compound & symmetry & case & method & remark & result \\
\hline
EtOH adsorbed on Si(110), with one H on each top Si atom & - & adsorbed without dissociation, 0.80/nm² & r²SCAN+rVV10 & - & net Bader charge on the adsorbate -0.01 e; vacuum level shift on adsorption -0.08 eV \\
non-crystalline In-Ga oxide of metal composition In:Ga = 1:5 & - & In atom (neighbours O at 2.10, 2.13, 2.14, 2.24 and 2.58 Å; nearest metal Ga at 3.12 Å; 3.55 Å from the defect) with the most spin in its sphere at an O vacancy holding one H (charge 0; as H on metal; the missing O was bonded to 3 Ga; nearest metals Ga at 1.7 Å, Ga at 1.8 Å, Ga at 2.2 Å, Ga at 3.4 Å and Ga at 3.5 Å) & LAK on r²SCAN geometries & a learned potential made the glass; it may ionize in a larger cell; this form is never the stable one in HSE06 & net s spin on the atom (in its PAW sphere) 0.112 electrons; net p spin on the atom (in its PAW sphere) 0.055 electrons; net d spin on the atom (in its PAW sphere) 0.004 electrons \\
reaction Ru(EtCp)2* + O* → Ru(EtCp)* + cyclo[C(CH2CH3)(O)CHCHCHCH]* on Ru(0001) & - & - & rev-vdW-DF2 & this method puts whole depositions too far uphill & reaction energy (each species adsorbed separately) -0.78 eV \\
reaction Al(C2H5)3* → Al(C2H5)2* + C2H5* on Al-terminated θ-CuAl2(001) precovered with 2.2 dmap per nm² & - & 1.83 nm² cell, dmap: 1-dimethylamino-2-propoxide & optB88-vdW//rev-vdW-DF2 & the same calculation in rev-vdW-DF2 missed its lab check on clean surfaces' barriers; the layer rearranges into a higher form than its reference, and a lower one may exist & energy of the transition state relative to the gas-phase reactant -0.37 eV \\
Pd2Si & P-62m & F trapped at a vacancy of Si, the lowest of the inequivalent Si sites, F next to 1 Si, host Si displaced off the lattice sites & r²SCAN & - & Bader charge of F -0.88 e; Bader volume of F 10.4 Å³ \\
lutetium-doped HfO$_2$ in the polar Pca2_1 phase, Lu on 6.25% of cation sites with compensating V_O on 1.56% of O sites & - & at zero stress, single quasirandom Hf$_{30}$Lu$_2$O$_{63}$ supercell without domain walls, tensor axes: 1 long axis, 3 along P (P = 0 in fluorite) & r²SCAN+rVV10 & - & clamped-ion piezoelectric constant e33 0.58 C/m²; internal-strain part of the piezoelectric constant e33 -1.86 C/m²; clamped-ion elastic constant C33 446 GPa \\
the gas-phase ligand exchange Ti(N(CH3)2)4 + SiH2Cl2 → Ti(N(CH3)2)3Cl + SiH2ClN(CH3)2 & - & - & PBE0-D3(BJ)//ωB97X-D3(BJ) & not checked against measurements & reaction enthalpy at 298 K -86.3 kJ/mol \\
V_O near the nitrided SiO$_2$/polar-face 4H-SiC interface & - & 3.0 Å into the amorphous SiO$_2$ film, measured from interface 1 (Si-polar (0001) surface of 4H-SiC in contact with nitrided SiO$_2$), site with 2-fold coordination to Si & HSE & one site in one model; this method missed its lab check & isotropic Si-29 hyperfine coupling of the atom with the most spin (charge state +1) -1227.6 MHz \\
superlattice of alternating (110) layers of perovskite SrTiO$_3$ and SrHfO$_3$ & - & P21 structure at zero stress, 1 + 1 cation planes per period, a ≤ b (pseudocubic) & r²SCAN+rVV10 & this method missed its lab check; the cell is polar, so this may be a frozen ferroelectric's response; omits the quantum motion that keeps real SrTiO3 non-polar & soft-mode frequency along a 83 cm-1; soft-mode frequency along b 139 cm-1; soft-mode frequency along c 136 cm-1; soft-mode share of the ionic permittivity along a 0.10; soft-mode share of the ionic permittivity along b 0.13; soft-mode share of the ionic permittivity along c 0.21 \\
hydroxylated α-Al$_2$O$_3$ (0001) facet with bridge-bonded OH at a surface concentration of 15.3/nm² & - & C atom (bonded to 3 H and Ga; one of 3 alike) of intact adsorbed GaMe3, surface coverage 0.73 nm⁻² & r²SCAN+rVV10 & - & shortest bond length C-H 1.09 Å; longest bond length C-H 1.10 Å; bond length C-Ga 2.00 Å; height above the adsorbate-free surface's top heavy atom 2.8 Å \\
Mo(NH)F$_2$* + H* → Mo(NH)F* + HF* on the Mo/N-terminated β-Mo$_2$N(001) surface & - & - & rev-vdW-DF2 & - & Mo-F distance in the transition state (breaking bond) 3.45 Å; F-H distance in the transition state (forming bond) 1.16 Å; magnitude of the transition state's imaginary frequency (rigid slab) 671 cm-1; net Bader charge on the adsorbate in the transition state -1.09 e; zero-point correction to the forward barrier -0.07 eV \\
amorphous TiO$_2$ surface with an OH density of 4.1 nm⁻² & - & reaction Ru(tmm)(CO)3 → Ru(tmm)(CO)2* + CO (Ru(tmm)(CO)3 = tricarbonyl(trimethylenemethane)ruthenium) at a full inhibitor layer of trimethoxy(propyl)silane (bound by Si(nPr)(OMe)3 + H* → SiC5H13O2* + CH4O; 2.0 per nm²), less one molecule per cell,, 1.46 nm² slab cell, gas phase at 10 Pa & transition-state theory on r²SCAN+rVV10 & not checked against measurements; an unconfirmed saddle; one patch of a glass that a learned potential made; with estimated vibrations & log10 of the net rate per site in s⁻¹, ignoring competing reactions (150 °C) -16.3; log10 of the net rate per site in s⁻¹, ignoring competing reactions (250 °C) -13.4; log10 of the net rate per site in s⁻¹, ignoring competing reactions (350 °C) -11.3 \\
a shorted capacitor of polar (Pca21) Hf0.5Zr0.5O2 (001) between Zr-ended ZrB2(0001) electrodes & - & 8 cation planes thick, ordered alloy, AlB2-type ZrB2 strained to fit the film, abrupt single-domain model, polarization counted from cubic fluorite & r²SCAN+rVV10 & not checked against measurements; the film became distorted at an interface & out-of-plane polarization in the film's middle as a share of the bulk's 89 % \\
non-crystalline In-Ga oxide of metal composition In:Ga = 1:2 & - & O atom (bonded to 2 In and 1 Ga; to 2 In and 2 Ga without the defect; 2.25 Å from the defect) at an O vacancy (charge 0; the missing O was bonded to 1 In and 2 Ga; nearest metals Ga at 1.6 Å, Ga at 1.8 Å, In at 2.2 Å, Ga at 3.2 Å and Ga at 3.5 Å) & r²SCAN & such values missed their lab check; a learned potential made the glass & quadrupole coupling C_Q of ¹⁷O -5.02 MHz; field-gradient asymmetry η 0.28 \\
cleavage of adsorbed TiF$_2$ into adsorbed TiF and one F adatom on the Si-terminated (021) face of TiSi$_2$ in the C49 structure (lattice constants ordered a < c < b) & - & - & r²SCAN+rVV10//rev-vdW-DF2 & the same calculation in rev-vdW-DF2 missed its lab check; the surface itself rearranges & activation barrier from the adsorbed reactant 0.60 eV \\
W (110), bare & - & reaction HfI4 → HfI3* + I* at a full inhibitor layer of butylphosphonic acid (bound by BuPO3H2 → PC4H10O3* + ½ H2; 5.4 per nm²), lateral cell area: 1.48 nm² & optB88-vdW//r²SCAN+rVV10 & not checked against measurements; from a constrained structure, not a true saddle & transition-state energy (relative to the separated reactants) 7.88 eV; activation barrier (from the adsorbed state) 8.66 eV; shift of the transition-state energy by the inhibitor (inhibited less uninhibited surface, each at its best site) 12.35 eV \\
the reaction 2/3 AlH3(N(CH3)3)(g) + 1/2 [CoCl2]2(g) → Co(s) + 2/3 AlCl3(g) + 2/3 N(CH3)3(g) + H2(g) & - & - & optB88-vdW//rev-vdW-DF2 & this method missed its lab check, putting depositions too far uphill & electronic reaction energy -2.58 eV; reaction free energy with each gas at 1 bar (200 °C) -3.15 eV; reaction free energy with each gas at 1 bar (300 °C) -3.26 eV; reaction free energy with each gas at 1 bar (400 °C) -3.37 eV \\
monoclinic (P21/c) ZrO2 with Sc on 6.25% of the cation sites and compensating vacancies on 1.56% of the O sites & - & clamped to the polar phase's (001) plane at -1% biaxial strain, in its own lowest orientation, one quasi-random Zr30Sc2O63 cell & HSE06 on r²SCAN+rVV10 geometries & not checked against measurements & highest filled level relative to the polar Pca21 film's (aligned at the anions) -0.12 eV; lowest empty level relative to the polar Pca21 film's (aligned at the anions) 0.00 eV \\
amorphous In-Ga-Zn oxide (In:Ga:Zn = 10:1:1) & - & O atom (bonded to 2 In and 1 Zn; to 3 In and 1 Zn without the defect; 2.72 Å from the defect) at an O vacancy (charge +2; the missing O was bonded to 3 In; nearest metals In at 2.4 Å, In at 2.6 Å, In at 2.9 Å, In at 2.9 Å and Zn at 3.2 Å) & r²SCAN & such values missed their lab check; a learned potential made the glass & quadrupole coupling C_Q of ¹⁷O 5.25 MHz; field-gradient asymmetry η 0.28 \\
reaction Ti(CH3)2Cp2* → Ti(CH3)2(Cp)* + (Cp)* on Al-terminated Al3Ti(110) & - & - & rev-vdW-DF2 & this method puts whole depositions too far uphill & reaction energy (each species adsorbed separately) -0.41 eV \\
a free-standing (10-10) film of 8 cation layers cut from wurtzite (P63mc) GaN & - & bare & r²SCAN+rVV10 & not checked against measurements & surface energy (mean of both faces) 2.10 J/m²; energy relative to the bulk wurtzite (P63mc) phase 270.1 meV per cation; magnitude of the difference between its faces' vacuum levels 0.00 eV \\
Σ3 [1$\bar{1}$0] asymmetric tilt grain boundary with (11$\bar{1}$)/($\bar{1}$$\bar{1}$5) boundary planes in fcc Al & - & - & GGA-PBEsol & not checked against measurements; the work of separation may be too high & work of separation 1.69 J/m² \\
InGaZnO$_4$ in a low-density amorphous state at 5.24 g/cm³ & - & O atom (neighbours Ga at 1.87 Å (which has 4 O), In at 2.06 Å (4 O), Zn at 2.14 Å (4 O); 2.46 Å from the defect) at an O vacancy (charge +2; the missing O was bonded to 2 Ga and 1 Zn; nearest metals Zn at 1.7 Å, Ga at 2.6 Å, Ga at 2.8 Å, Ga at 3.6 Å and Ga at 3.7 Å), broadening width 1 eV, energies corrected to reproduce the experimental peak in ZnO & r²SCAN with half a core hole & not checked against measurements; a learned potential made the glass; includes a lasting rearrangement of the glass & peak cross-section of the O K-edge absorption (1st of 2 peaks) 1.26 Mb; peak cross-section of the O K-edge absorption (2nd of 2 peaks) 0.50 Mb \\
cubic HfN & Fm$\bar{3}$m & random distribution of O on the N sublattice, 12% of N sites, equivalent to 5.8 per 100 total lattice sites & GGA-PBEsol & - & shortest distance from O to the nearest O 3.00 Å; shortest distance from O to the nearest N 3.07 Å; shortest distance from O to the nearest Hf 2.23 Å; shortest distance from N to the nearest N 3.12 Å; shortest distance from N to the nearest Hf 2.15 Å; shortest distance from Hf to the nearest Hf 3.02 Å \\